Within LDA, MnReB8 (P2/m) is found to have a theoretical E$_{g}$ of 0.00 eV.

Al2B6N5P3 (P3m1) (-1% uniaxial strain along [1-100]) was studied in HSE06, where its theoretical E$_{g}$ equals 0.82 eV.